Calculated properties

compound; space group; system; method; remark; result
NiTlSe; C2/m, no. 12; -; r2SCAN+rVV10; -; electronic density of states near the Fermi level (within about 0.2 eV) 0.278 states/eV per atom
Pu; Fddd, no. 70; -; revTPSS; -; "electronic density of states near the Fermi level (within about 0.2 eV) 2.068 states/eV per atom; average band velocity magnitude at EF 2.477 10⁵ m/s"
WRhNi₂; I4/mmm, no. 139; -1.5% biaxial strain parallel to (100); r2SCAN+rVV10; doubtful: the average over energy may be far from the value at the Fermi level itself, and can even change the other way; electronic density of states near the Fermi level (within about 0.2 eV) 0.678 states/eV per atom
SrGa2; P6/mmm; +3% uniaxial strain along [1-100]; r²SCAN; -; "electronic density of states near the Fermi level (within about 0.2 eV) 0.402 states/eV per atom; average band velocity magnitude at EF 5.776 10⁵ m/s; uniaxial stress (tension positive) 3.287 GPa"
Nb₃MoC₂N₂; P3m1, no. 156; -; r²SCAN; -; electronic density of states near the Fermi level (within about 0.2 eV) 0.272 states/eV per atom
Li₄AuCu₃; Pmm2, no. 25; -; MS0; -; electronic density of states near the Fermi level (within about 0.2 eV) 0.275 states/eV per atom
MgHf₃N; Pm3̄m, no. 221; -; LDA; -; "electronic density of states near the Fermi level (within about 0.2 eV) 0.565 states/eV per atom; GH 80.13 GPa; Hill-averaged Young's modulus 206.0 GPa; stiffness matrix element C11 279.2 GPa; stiffness matrix element C12 100.7 GPa; stiffness matrix element C44 74.55 GPa"
Co₂Mg₃; P3̄m1, no. 164; -; rMS-RPBEl; -; "electronic density of states near the Fermi level (within about 0.2 eV) 0.681 states/eV per atom; spin polarization ratio near the Fermi energy -35.49 %; maximum site-projected spin moment 1.585 μB"
InAl₃N₃As; P3m1, no. 156; -; r²SCAN; -; electronic density of states near the Fermi level (within about 0.2 eV) 0.109 states/eV per atom
YNiCu; Pmma, no. 51; -; r2SCAN+rVV10; -; electronic density of states near the Fermi level (within about 0.2 eV) 0.622 states/eV per atom
D1a WNi₄; -; -; r²SCAN; -; electronic density of states near the Fermi level (within about 0.2 eV) 0.861 states/eV per atom
Ga5N2PSb2; R3m; at 2.5 GPa; r²SCAN; -; electronic density of states near the Fermi level (within about 0.2 eV) 0.130 states/eV per atom
ScGa2Al2; I4/mmm; on the lattice of YbGa2Al2; LDA; -; electronic density of states near the Fermi level (within about 0.2 eV) 0.580 states/eV per atom
Ge₄Si₃C; R3m, no. 160; -1.5% biaxial strain parallel to (112̄0); GFN1-xTB (tight binding); -; "electronic density of states near the Fermi level (within about 0.2 eV) 0.110 states/eV per atom; E_strained − E_unstrained 3.485 meV/atom; average in-plane normal stress (+ tensile, − compressive) -1.982 GPa"
Nb₄CrFeB₄; P4/m, no. 83; -; HSE06; -; "electronic density of states near the Fermi level (within about 0.2 eV) 0.221 states/eV per atom; spin polarization ratio near the Fermi energy -5.32 %; maximum site-projected spin moment 2.803 μB"
Mn₄FeAl₅; P4/mmm, no. 123; -; r²SCAN; -; "electronic density of states near the Fermi level (within about 0.2 eV) 0.625 states/eV per atom; spin polarization ratio near the Fermi energy -50.55 %; maximum site-projected spin moment 2.661 μB"
V₃Nb₇; C2/m, no. 12; -; r²SCAN; -; electronic density of states near the Fermi level (within about 0.2 eV) 1.475 states/eV per atom
In₄Bi; P3̄m1, no. 164; +3.6% [0001]/[112̄0] shear strain; LDA; -; "electronic density of states near the Fermi level (within about 0.2 eV) 0.398 states/eV per atom; E_strained − E_unstrained 1.235 meV/atom; τ 0.410 GPa"
rock-salt YAs; Fm-3m; -; PBEsol+SOC; -; electronic density of states near the Fermi level (within about 0.2 eV) 0.117 states/eV per atom
YPt₇; Fm3̄m, no. 225; cell parameters taken from ScPt₇; r2SCAN+rVV10; doubtful; electronic density of states near the Fermi level (within about 0.2 eV) 0.908 states/eV per atom
Hf₂InTe₄; P2/m, no. 10; uniaxial [010] strain of +1%; SCAN+rVV10; -; electronic density of states near the Fermi level (within about 0.2 eV) 0.401 states/eV per atom
WNbTe₄; Cmm2, no. 35; -; rev-vdW-DF2; -; electronic density of states near the Fermi level (within about 0.2 eV) 0.570 states/eV per atom
Sc3FeGa3Ge2; P-62m; -; LAK; -; electronic density of states near the Fermi level (within about 0.2 eV) 0.240 states/eV per atom
TiVNi8; Pmmm; -; SG4; -; electronic density of states near the Fermi level (within about 0.2 eV) 1.402 states/eV per atom
CuTi₄Al₅; P4/mmm, no. 123; -; GGA-PBEsol; -; electronic density of states near the Fermi level (within about 0.2 eV) 0.741 states/eV per atom
La₃RhSe₂; I4/mmm, no. 139; -; r2SCAN+SOC; -; electronic density of states near the Fermi level (within about 0.2 eV) 0.720 states/eV per atom
Cr3Sn; Pm-3n; -; WC; -; electronic density of states near the Fermi level (within about 0.2 eV) 0.979 states/eV per atom
FeCo3B4; Pm; -2.25% uniaxial strain along [010]; PBEsol+SOC; -; "electronic density of states near the Fermi level (within about 0.2 eV) 0.547 states/eV per atom; maximum site-projected spin moment 0.896 μB; largest single-atom μ_orb (magnitude) 0.007 μB"
Ta₄Co₃; P6/mmm, no. 191; -; WC; -; electronic density of states near the Fermi level (within about 0.2 eV) 0.967 states/eV per atom
1T-NbSe₂; -; +1.5% [0001]/[112̄0] shear strain; TM; -; "electronic density of states near the Fermi level (within about 0.2 eV) 0.606 states/eV per atom; average band velocity magnitude at EF 4.540 10⁵ m/s"
Ti7Te; Fm-3m; at 9 GPa; GGA-PBEsol; -; electronic density of states near the Fermi level (within about 0.2 eV) 1.233 states/eV per atom
WPt₃; P6₃/mmc, no. 194; -; WC; -; electronic density of states near the Fermi level (within about 0.2 eV) 0.596 states/eV per atom